Computed values

When CdMg3ZnSTe4 in No. 8 is calculated with DFT (LDA), the hole mass (harmonic mean over directions) is 0.473 m_e. When Cu2InGaO4 in No. 51 is calculated with DFT (r2SCAN) (remark: doubtful), the hole mass (harmonic mean over directions) is 2.983 m_e. When K2AgI2Br in No. 71 is calculated with DFT (PBEsol), the hole mass (harmonic mean over directions) is 0.868 m_e. We ran TASK on BaRa2PbF8 in No. 123 and found that its hole mass (harmonic mean over directions) is 4.398 m_e. When MgZnGe2O6 in C2/c is calculated with r2SCAN+D3(BJ) (remark: doubtful), the hole mass (harmonic mean over directions) is 2.438 m_e. When MgCd2ZnSe4 in No. 156 is calculated with DFT (r2SCAN), the hole mass (harmonic mean over directions) is 0.391 m_e. When KRhTe2 in No. 164 is calculated with DFT (PBEsol), the hole mass (harmonic mean over directions) is 0.604 m_e, the shear modulus (Hill average) is 25.47 GPa, the Young's modulus (Hill average) is 64.51 GPa, the elastic constant C11 is 96.86 GPa and the elastic constant C12 is 33.76 GPa. We ran M11-L on BeHgZn2Te4 in No. 115 and found that its hole mass (harmonic mean over directions) is 0.351 m_e. When CsBeAs in No. 12 is calculated with TASK (remark: doubtful), the hole mass (harmonic mean over directions) is 0.422 m_e. We ran vdW-DF3-opt1 on NaLi3HfS4 in P-43m and found that its hole mass (harmonic mean over directions) is 1.938 m_e, its shear modulus (Hill average) is 7.81 GPa, its Young's modulus (Hill average) is 21.15 GPa, its elastic constant C11 is 48.23 GPa, its elastic constant C12 is 12.33 GPa and its elastic constant C44 is 4.12 GPa. When Ga4BAs5 in No. 119 is calculated with DFT (r2SCAN), the hole mass (harmonic mean over directions) is 0.140 m_e. When Hf2N2Se in No. 194 is calculated with DFT (PBEsol), the hole mass (harmonic mean over directions) is 0.389 m_e, the shear modulus (Hill average) is 79.20 GPa, the Young's modulus (Hill average) is 206.2 GPa, the energy relative to the P-3m1 structure is -15.83 meV/atom and the Poisson's ratio (Hill average) is 0.302.